tetragonal ordered KMgAs$_{0.5}$Sb$_{0.5}$ in P4mm
functional: r2SCAN+SOC
mean electron effective mass: 0.20 m_e

tetragonal Al$_{4}$NPAs$_{2}$ in I-42m
functional: mBEEF
mean electron effective mass: 0.24 m_e